Formula & Space group & Case & Functional & Defect formation enthalpy ΔHf [eV] \\
\hline
NbSi3C4 & P3m1 & neutral Si vacancy (site 3 of 3), supercell size: 32 atoms, reference: pure elements & DFT-PBEsol & 6.20 \\